Calculated properties

tungsten(IV) selenide (WSe2) (P6_3/mmc, #194) | full matrix elements in PBEsol, on HSE06's bands | hole mobility calculated with full matrix elements: 660 cm² V⁻¹ s⁻¹
ordered AgGa0.5Al0.5O2 (P-3m1, #164) | full matrix elements in PBEsol, on HSE06's bands | hole mobility calculated with full matrix elements: 10 cm² V⁻¹ s⁻¹